Simulation summary

compound; symmetry; theory; result; observed
MgNb3O6; P6322; r²SCAN; "calculated density 5.62 g/cm3; ΔE vs. competing phases 56 meV atom⁻¹; E_coh 6.51 eV/atom; density of states at the Fermi energy 0.23 per eV per atom"; -
pyrite iron disulphide; -; r²SCAN; "calculated density 5.05 g/cm3; ΔE vs. competing phases 11 meV atom⁻¹; E_coh 4.03 eV/atom"; density = 5 g/cm³ (298 K), cohesive energy = 1152.1 kJ/mol (298.15 K, atomisation enthalpy at 298 K)
KGaW6Te6; P-6; r²SCAN; "calculated density 8.90 g/cm3; ΔE vs. competing phases 86 meV atom⁻¹; E_coh 4.86 eV/atom"; -
NiSiP; F-43m; r²SCAN; "calculated density 4.78 g/cm3; ΔE vs. competing phases 286 meV atom⁻¹; E_coh 4.36 eV/atom; density of states at the Fermi energy 0.51 per eV per atom"; -
MnGe2O6; P42/mnm; r²SCAN; "calculated density 5.88 g/cm3; ΔE vs. competing phases 6 meV atom⁻¹; E_coh 4.99 eV/atom"; -
Zr5Ge3Te; P21/c; r²SCAN; "calculated density 7.27 g/cm3; ΔE vs. competing phases 15 meV atom⁻¹; E_coh 5.63 eV/atom; density of states at the Fermi energy 0.46 per eV per atom"; -
InPaO4; C2/c; r²SCAN; "calculated density 8.81 g/cm3; ΔE vs. competing phases 3 meV atom⁻¹; E_coh 6.37 eV/atom"; -
Li2Al2TiSi3O12; P21; r²SCAN; "calculated density 2.38 g/cm3; ΔE vs. competing phases 55 meV atom⁻¹; E_coh 6.18 eV/atom"; -
Ba3O2Te; Immm; r2SCAN+rVV10; "calculated density 5.57 g/cm3; E_coh 5.06 eV/atom"; -
ZnMo3S4; P1; r²SCAN; "calculated density 5.62 g/cm3; ΔE vs. competing phases 12 meV atom⁻¹; E_coh 4.56 eV/atom"; -
TiP2O6F2; P-3m1; r2SCAN+D4; "calculated density 2.90 g/cm3; ΔE vs. competing phases -26 meV atom⁻¹"; -
Li2Ga2Ge2Si8Se3; P-3m1; r2SCAN+rVV10; "calculated density 3.51 g/cm3; ΔE vs. competing phases 38 meV atom⁻¹; E_coh 4.14 eV/atom"; -